Computed values

Compound & Space group & System & Functional & Surface energy [J/m²] & lab value \\
\hline
NbSe5 & Cmcm & (021) surface, ending in half a plane of Se over half a plane of Se and Se & r2SCAN+rVV10 & 0.21 & - \\
PrSbTe & P4/nmm & (100) surface, ending in PrSbTe over PrSbTe & r2SCAN+rVV10 & 0.95 & - \\
Ba$_{7}$Al$_{13}$ & P$\bar{3}$m1 & (10$\bar{1}$0)-oriented surface, terminated by half a plane of Al over Ba$_{2}$Al$_{3}$, 2 Al and Ba$_{3}$Al & DFT (r2SCAN) & 0.71 & - \\
HgInAsSe & R3m & (11$\bar{2}$0)-oriented surface, terminated by HgInAsSe over HgInAsSe & r2SCAN+rVV10 & 0.48 & - \\
TlHgAsS3 & Cmce & (110) surface, ending in Tl over S and 2 S & r2SCAN+rVV10 & 0.37 & - \\
Y$_{4}$CON$_{2}$ & I4/mmm & (100)-oriented surface, terminated by Y$_{4}$CON$_{2}$ over Y$_{4}$CON$_{2}$ & DFT (r2SCAN) & 1.10 & - \\
Zr$_{3}$CN$_{2}$ & P$\bar{3}$m1 & (10$\bar{1}$2)-oriented surface, terminated by Zr$_{3}$CN$_{2}$ over Zr$_{3}$CN$_{2}$ & DFT (r2SCAN) & 1.64 & - \\
MgZnCoF$_{6}$ & P$\bar{3}$1c & (10$\bar{1}$0)-oriented surface, terminated by ZnF$_{2}$ (out of ZnCoF$_{4}$) over CoF$_{2}$ (out of ZnCoF$_{4}$) and Mg$_{2}$F$_{4}$ & r2SCAN+U & 0.88 & - \\
Pr$_{3}$NbO$_{4}$Cl$_{6}$ & P6$_{3}$/m & (10$\bar{1}$0)-oriented surface, terminated by Cl over Cl & DFT (r2SCAN) & 0.31 & - \\
α-ZrSb$_{2}$ & - & (110)-oriented surface, terminated by half a plane of Sb over Sb & DFT (r2SCAN) & 0.89 & - \\
BaIn2P2 & P63/mmc & (10-11) surface, ending in half a plane of BaIn2 over In & r2SCAN+rVV10 & 0.89 & - \\
KMo$_{3}$Te$_{3}$ & P6$_{3}$/m & (11$\bar{2}$0)-oriented surface, terminated by Te over Te and Mo & r2SCAN+rVV10 & 0.34 & - \\
Pd$_{5}$ZnSe & P4/mmm & (100)-oriented surface, terminated by half a plane of Pd$_{2}$Zn over Pd$_{3}$Se & DFT (r2SCAN) & 1.24 & - \\
B2 FeRh & Pm$\bar{3}$m & (110)-oriented surface, terminated by FeRh over FeRh & DFT (r2SCAN) & 2.10 & - \\
Zr$_{2}$NbZn & P4/mmm & (001)-oriented surface, terminated by half a plane of Zn over Zr & DFT (r2SCAN) & 1.63 & - \\
Ba$_{3}$Sn$_{2}$ & P4$_{3}$2$_{1}$2 & (105)-oriented surface, terminated by BaSn over Ba$_{2}$Sn & DFT (r2SCAN) & 0.60 & - \\
K$_{4}$Mo$_{2}$O$_{6}$S$_{2}$·3H$_{2}$O & C2/c & (110)-oriented surface, terminated by H over O & DFT (r2SCAN) & 0.24 & - \\
CeRu2P2 & I4/mmm & (001) surface, ending in half a plane of Ce over P & DFT (r2SCAN) & 1.17 & - \\
CaCrTeO$_{6}$ & P$\bar{3}$1c & (0001)-oriented surface, terminated by half a plane of Ca over 3 O & DFT (r2SCAN) & 0.87 & - \\
K$_{2}$U$_{3}$O$_{8}$(IO$_{3}$)$_{4}$ & P$\bar{1}$ & (011)-oriented surface, terminated by K over O & DFT (r2SCAN) & 0.24 & - \\
ordered NiGe$_{0.75}$Si$_{0.25}$ & P2$_{1}$/m & (10$\bar{1}$)-oriented surface, terminated by Ge over Ni & DFT (r2SCAN) & 1.81 & - \\
In$_{2}$Cr$_{3}$O$_{8}$ & C2/m & (110)-oriented surface, terminated by O over O and In & DFT (r2SCAN) & 1.25 & - \\
double perovskite Ba$_{2}$NiMoO$_{6}$ & - & (110)-oriented surface, terminated by 2 O over Ba$_{2}$NiMoO$_{2}$ & r2SCAN+U & 1.03 & - \\
omega-Zr & P6/mmm & (0001)-oriented surface, terminated by half a plane of Zr over 2 Zr & DFT (r2SCAN) & 2.00 & Zr (α (hcp), P63/mmc): mean surface energy = 1.9 J/m² \\